With RPBE on r2SCAN geometries, we obtain for dissolved Li in TiC (space group Fm-3m) (rich limits set by the pure elements or spontaneous vacancies, ignoring other compounds) (remark: not checked against measurements) an activation energy for interstitial diffusion at equilibrium under Ti-rich conditions, referenced to the most stable site of 1.44 eV and an activation energy for interstitial diffusion at equilibrium under C-rich conditions, referenced to the most stable site of 1.65 eV.
Calculations on an In atom (with a share of the trapped electrons; neighbours O at 2.08, 2.10, 2.15 and 2.20 Å; nearest metal In at 2.77 Å; 2.77 Å from the defect) at interstitial H (charge -1; as a hydroxyl; nearest metals Ga at 2.5 Å, In at 2.5 Å, In at 2.7 Å, In at 2.7 Å and In at 2.8 Å) in amorphous oxide of In and Ga in the atomic ratio 1:1 with LAK on r2SCAN geometries (remark: such values missed their lab check, which had only other elements; a learned potential made the glass; it may ionize in a larger cell; metals trap two of the electrons, and in HSE06 such forms are almost never as stable as charge +1; includes a lasting rearrangement of the glass) yield a ¹¹⁵In C_Q of -271 MHz and an asymmetry parameter of the nuclear quadrupole interaction of 0.79.
Calculations on the post-reaction complex of the ligand exchange WH3Br2 + AlH3 → WH4Br + AlH2Br in the gas phase (multiplicity: doublet) with ωB97X-D3(BJ) yield a d(W–Br) for the bond broken by the reaction of 4.25 angstrom, a Mayer bond order of the reaction's scissile W–Br bond of 0.03, a d(Al–H) for the bond broken by the reaction of 2.06 angstrom, a Mayer bond order of the reaction's scissile Al–H bond of 0.15, a r_W–H (bond formed during the reaction) of 1.70 angstrom and a tungsten-hydrogen bond order from Mayer analysis for the bond that the reaction forms of 0.79.
With PBEsol ΔSCF on r2SCAN+rVV10 geometries, we obtain for a C atom (in C5HF6O2; bonded to H and 2 C) of reacted hexafluoroacetylacetone (enol) (split into C5HF6O2 (on Ti) and H (on O)) on bare rutile TiO2(110) (coverage 0.87 per nm²) (remark: not checked against measurements; other products may be lower) a C 1s core-level shift relative to C bonded to H and 2 C in gas-phase Hhfac of -1.36 eV.
With harmonic transition-state theory on RPBE//rev-vdW-DF2, we obtain for the reaction Ru(dmbd)(CO)3* → Ru(CO)3* + dmbd* on Al-terminated RuAl(100) precovered with 14.9 Al per nm² (1.61 nm² cell, dmbd: 2,3-dimethylbutadiene) (remark: the barrier may be far too high, as the path may not begin at the reactant's lowest pose; the layer is metastable; only an estimate, as no saddle converged; may be too fast, as any rise to the separated fragments isn't counted; further bonds break past the saddle) a log10 of the reaction probability per gas-surface collision at 300 °C of -16.6.
With HSE06 hybrid DFT, we obtain for N on O's site next to Zr on Si's site in α-quartz SiO2 (space group P3221) (charge +2, spin 1/2, about C1 symmetry, nucleus: O with 2 Si at 1.58 to 1.64 Å, 2.75 Å from the atom with the most spin) a ¹⁷O principal hyperfine coupling constant (smallest in magnitude) of -0.51 MHz, a ¹⁷O A-tensor eigenvalue of intermediate magnitude of -0.57 MHz, a largest-magnitude principal value of the ¹⁷O hyperfine tensor of -12.8 MHz and a core contribution to the ¹⁷O Fermi contact term of 3.10 MHz.
Calculations on an ordered alloy with Ti on 1 of 16 Mo sites in Mo (molybdenum) (space group Im-3m) (Mo15Ti cell in Pm-3m, no net charge, uniaxial-stress tension in [100], other stress components zero) with r2SCAN meta-GGA (remark: not checked against measurements; earlier instabilities weren't tested; too small to tell from the k-mesh's error) yield an ideal tensile strength change (σ_alloy − σ_host)/σ_host of -0.4 %.
Calculations on the reaction Al(CH3)2* → AlCH3* + CH3* (decomposition of an adsorbed fragment; the group's CH3 moves to a surface Ga atom that is bonded to its site, and its Al atom bonds to a surface P atom that is two bonds from its site) at two bonded surface atoms (Ga-CH3 and P-Al(CH3)2) on (110) face of GaP, otherwise bare (cell area 1.25 nm²) with transition-state theory on r2SCAN+rVV10 (remark: this method missed its lab check on barriers; the surface rearranged as it relaxed) yield a log10 of the forward rate constant in s⁻¹ from the reactant state at 400 °C of 9.7, a log10 of the forward rate constant in s⁻¹ from the reactant state at 550 °C of 10.2 and a log10 of the forward rate constant in s⁻¹ from the reactant state at 700 °C of 10.6.
With r2SCAN+rVV10, we obtain for the band of the bend of CH bonded to two C and Ru (the 4th highest in wavenumber of 5 such; 4 modes per cell) at the reacting site after the step Si-H* + Ru(EtCp)(dmpd) → Si-Ru(EtCp)* + Hdmpd (dmpd = 2,4-dimethylpentadienyl) on Si(100)-(2×1) with the dangling bond of each dimer atom saturated by H (1.2 nm² surface cell) (remark: not checked against measurements; the product may have lower forms) an integrated IR absorption intensity per cell, polarised along the surface normal of 4.9 km/mol.
Calculations on Sb-doped MgZnO2 (Pmc2₁), 6.25% Sb_Mg, 1.3×10²¹ cm⁻³ (chemically ordered alloy, neutral supercell dopants, host r2SCAN lattice constants, m site symmetry, SOC neglected) with LAK on r2SCAN geometries (remark: the same calculation in HSE06 missed its lab check; another form is close in energy, and other methods may prefer it) yield an electron optical effective mass along a from the rigid bands of the pristine host at equal carrier density of 0.496 m_e, a b-axis optical effective mass of the pure host with the Fermi level rigidly shifted to give the same electron density of 0.514 m_e and a Drude effective mass in the c direction of the dopant-free host with the same number of electrons in rigid bands of 0.505 m_e.
Calculations on an O atom (bonded to 3 Ga; 2.74 Å from the defect) at an O vacancy holding one H (charge +1; as H on metal; the missing O was bonded to 3 Ga; nearest metals Ga at 1.8 Å, Ga at 1.9 Å, Ga at 2.8 Å, Ga at 3.5 Å and Ga at 3.7 Å) in amorphous oxide of Ga and Zn in the atomic ratio 2:1 with r2SCAN meta-GGA (remark: not checked against measurements; a learned potential made the glass; includes a lasting rearrangement of the glass; without the cell's charged background, about 0.2 eV higher per unit of positive charge; with the core hole its sign may differ) yield an initial-state O 1s core-level shift (CLS) from the mean O binding energy in the defect-free film of 0.45 eV and an initial-state oxygen 1s core-electron binding energy minus that of the same atom without the defect of -0.25 eV.
Calculations on Si migration by the vacancy mechanism in ZrC (space group Fm-3m) (on C's site, paired with a vacancy of C) with PBEsol on r2SCAN geometries (remark: not checked against measurements; activation energies built on it missed their lab check) yield a migration barrier in all three dimensions of 2.56 eV and a highest saddle-point energy for solute jumps, relative to the most stable solute–vacancy pair of 2.56 eV.
With BEEF-vdW on rev-vdW-DF2 geometries, we obtain for an ordered monolayer of the sulfonic acid C8H18O3S (R-SO3H → RSO3* + H*, R = octyl, H* on a surface anion) on bare α-Al2O3(1-102) (4.11 molecules per nm², 1 per cell) (remark: not checked against measurements) a reaction energy per molecule relative to the uncoated surface and gas-phase molecules (negative = favorable) of -3.48 eV.
Calculations on a Cl atom (bonded to Ta; Cl-Ta 2.32 Å) of intact adsorbed TaCl5 on clean m-HfO2(-111) (θ = 0.76 nm⁻²) with PBEsol ΔSCF on r2SCAN+rVV10 geometries (remark: its lab check passed, but had no case like this) yield a Cl 2p3/2 core-level binding energy (CLBE, from the surface's pre-adsorption vacuum level, aligned to one measured peak) of 203.82 eV.
Calculations on a Ga atom (with a share of the trapped electrons; neighbours O at 1.87, 1.91, 1.96 and 1.99 Å; nearest metal Ga at 2.64 Å; 1.67 Å from the defect) at an O vacancy (charge 0; the missing O was bonded to 3 Ga; nearest metals Ga at 1.7 Å, Ga at 1.7 Å, Ga at 2.1 Å, Ga at 3.1 Å and Ga at 3.2 Å) in Ga2O3 with an amorphous structure with r2SCAN ΔSCF (remark: not checked against measurements; a learned potential made the glass) yield a Ga 2p core-level shift (CLS) from the mean Ga binding energy in the pristine film of -0.86 eV.
With RPBE on r2SCAN geometries, we obtain for dissolved La in tetragonal CuAl2 (copper dialuminide) (space group I4/mcm) (chemical potentials bounded by the elemental phases or spontaneous vacancy formation, competing compounds not considered) (remark: the same calculation in r2SCAN missed its lab check; this route is in doubt) an equilibrium Ea for Al-vacancy-assisted diffusion from the ground-state site, Cu-rich of 1.53 eV and an equilibrium Ea for Al-vacancy-assisted diffusion from the ground-state site, Al-rich of 1.76 eV.
Calculations on a single Sn adatom at an A step (with a square microfacet) of Rh(111) with transition-state theory on PBEsol (remark: the same calculation in r2SCAN+rVV10 missed its lab check on barriers) yield a k_terrace per path for hopping (T = 25 °C) of 1e+10 s⁻¹ and a k_terrace per path for hopping (T = 100 °C) of 2.8e+10 s⁻¹.
Calculations on F on O's site next to a vacancy of Si in ZrSiO4 (space group I41/amd) (charge -3, atom: F with 2 Zr at 2.04 to 2.23 Å and 2 O at 2.41 to 2.59 Å, part of the defect) with r2SCAN meta-GGA yield a ground-state Bader charge of F of -0.74 e.
With PBEsol on HSE06 geometries, we obtain for a cobalt atom occupying a hafnium lattice site (CoHf) in ordered Hf0.5Zr0.5O2 (space group Pc) (polar orthorhombic phase, Hf and Zr in alternate (001) planes, charge 0, spin 5/2, about C1 symmetry, nucleus: O with 1 Co at 2.00 Å, 1 Hf at 2.35 Å and 1 Zr at 2.37 Å, 2.0 Å from the atom with the most spin) (remark: a lower, rearranged state exists) a ¹⁷O A_iso of -13.8 MHz, an axial component of the ¹⁷O hyperfine tensor, (A∥ − A_iso)/2 of -9.91 MHz, a ¹⁷O quadrupole coupling constant of -3.75 MHz and an integrated spin magnetization in the atom's Voronoi volume of 0.678 electrons.
With r2SCAN ΔSCF, we obtain for the silicon-silicon pair (SiB–SiB) in c-boron nitride (charge 0, atom: Si with 4 N at 1.71 to 1.81 Å and 1 Si at 2.18 Å, part of the defect) (remark: such values missed their lab check; the frozen core may make Si's shifts 10 to 20% too large) a Si 2p XPS chemical shift vs. Si on the B site (q = +1) of -2.36 eV, an initial-state term of ΔEB(Si 2p) (reference: Si on the B site, defect charge +1) of -1.91 eV and a final-state screening term in ΔEB(Si 2p) relative to Si_B(q = +1) of -0.45 eV.
With r2SCAN on r2SCAN+rVV10 geometries, we obtain for the reaction Si-H + CH3OH → Si-OCH3 + H2 of one molecule with one Si-H bond in amorphous hydrogenated silicon with 10 at.% hydrogen content (simulated as H12Si108) (one 1.5 Å Si–H bond picked for a low transition state, attacked Si bonded to H at 1.50 Å and Si at 2.32, 2.36 and 2.37 Å, leaving H bonded to 1 Si) (remark: barely checked against measurements; a learned potential made the glass; other bonds change too; probably about 0.2 eV too low, to judge by coupled cluster on molecules; includes the molecule's move from another atom, where it may react more easily) an Ea (from the molecule's lowest state next to the bond) of 1.54 eV.
With optB88-vdW//rev-vdW-DF2, we obtain for CoCl on Al/Co-terminated CoAl(110) in the presence of preadsorbed CH3 (6.6 × 10¹⁴ cm⁻²) (supercell area of 0.91 nm²) (remark: the same calculation in rev-vdW-DF2 missed its lab check on clean surfaces; the program warned about an electronic state) a change in adsorption energy relative to the clean surface (positive = weaker binding) of 0.62 eV.
With r2SCAN meta-GGA, we obtain for a Zn atom (bonded to 4 O; 3.14 Å from the defect) at an O vacancy with one H 3.4 Å away (charge -1; as H on metal; the missing O was bonded to 4 Zn; the metals nearest to the vacant site are In at 1.8 Å, Zn at 1.9 Å, Zn at 1.9 Å, Zn at 2.7 Å and Zn at 3.1 Å) in amorphous In-Zn oxide (In:Zn = 1:3) (remark: not checked against measurements; a learned potential made the glass; it may ionize in a larger cell; metals trap two of the electrons, and in HSE06 such forms are almost never as stable as charge +1; without the cell's charged background, about 0.2 eV higher per unit of positive charge; with the core hole its sign may differ) an initial-state Zn 1s core-level shift (CLS) from the mean Zn binding energy in the defect-free film of -0.28 eV and an initial-state zinc 1s core-electron binding energy minus that of the same atom without the defect of 0.19 eV.
With r2SCAN+rVV10//rev-vdW-DF2, we obtain for an adlayer of vtms on Al/Cu-terminated η2-CuAl(001) (axes b < c < a) (1.48 nm² cell, vtms: vinyltrimethylsilane, SiC5H12) (remark: not checked against measurements; a forced packing, past saturation) an average adsorption energy per adsorbate at a coverage of 4.1 nm⁻² (negative if bound) of -0.10 eV.
With r2SCAN+rVV10, we obtain for a 6-atom Pd cluster on bare ZrN(100) (lowest form found, unreacted with the surface) (remark: this method missed its lab check; the program warned about an electronic state) an energy cost of splitting off one atom as an isolated adatom of 0.43 eV.
Calculations on F-43m InP with [N_P] = 1.2×10²¹ cm⁻³ (6.25% of P sites) (periodically repeated neutral impurity, at the pure host's r2SCAN+rVV10 lattice constants, SOC not included) with HSE06 on r2SCAN geometries (remark: not checked against measurements) yield a doping-induced valence band edge shift (aligned at the host cores) of -0.055 eV, an unfolded spectral weight of the valence band maximum of 93 %, a proportion of the VBM wavefunction residing on N of 2.8 %, a shift of the conduction band minimum on doping, referenced to the host atomic cores of -0.579 eV, a spectral weight retained by the conduction band edge of 80 % and a N contribution to the conduction band minimum of 5.5 %.
With optB88-vdW, we obtain for trigonal HfS2 (hafnium disulphide) (space group P-3m1) (1T polytype) a lattice parameter along the a axis of 3.640 angstrom and a lattice parameter c of 5.887 angstrom.
Calculations on Y–O bond cleavage in Y(OH)2(H2O)-OY(OH)2(H2O) (a cluster model of Y2O3) by F⁻ in aqueous solution (3 additional explicit water molecules, 1 M etchant, pathway in which the metal first binds the incoming group) with PBE0-D3(BJ)/SMD//B3LYP-D4 (remark: this method missed its lab check; includes the metal's uptake of water; the metal may hold too few waters; forms with a further bridge, which can be much lower, were left out) yield a ΔG of TS1 for Y-F bond formation at 25 °C with respect to the separate reactants of -12.0 kJ/mol and a ΔG of the product complex vs. separated reactants (25 °C) of -32.4 kJ/mol.
Calculations on substitutional zinc on an nickel site in a-Ni55W45 (unweighted average over sites) with RPBE on r2SCAN geometries (remark: not checked against measurements; a learned potential made the glass; some hops end in hardly any well; only 1 site gave a value; sites were chosen for an easy hop of the host's atom) yield an energy barrier for hopping into an adjacent Ni vacancy of 1.58 eV.
Calculations on O on As's site at the Al core of the 30° Shockley partial in cubic AlAs (aluminium arsenide) (space group F-43m) (Burgers vector 1/6⟨112⟩, line along ⟨110⟩, glide plane (111), core structure: glide set, with its core atoms paired along the line, one defect per 16.1 Å of line) with r2SCAN meta-GGA (remark: this method missed its lab check in Si) yield a defect–dislocation binding energy for q = 0, positive for attraction of 0.98 eV.
With RPBE//rev-vdW-DF2, we obtain for the surface reaction Ti(CH3)Cl3(ads) + H(ads) → Ti(CH3)Cl2(ads) + HCl(ads) on Si-terminated C49 TiSi2(021) (a < c < b setting) (remark: an adsorbed state has a lower form, perhaps behind a barrier; only an estimate, as no saddle converged) an Ea relative to separately adsorbed reactants of 1.55 eV.
Calculations on an O atom (bonded to 2 In and 1 Ga; 3.22 Å from the defect) at an O vacancy (charge 0; the missing O was bonded to 3 In; nearest metals In at 1.9 Å, In at 1.9 Å, In at 2.5 Å, In at 3.0 Å and Ga at 3.4 Å) in non-crystalline In–Ga–Zn oxide with [In]:[Ga]:[Zn] = 3:2:1 with LAK on r2SCAN geometries (remark: such values missed their lab check; a learned potential made the glass) yield a ¹⁷O quadrupole coupling constant (C_Q) of -3.98 MHz.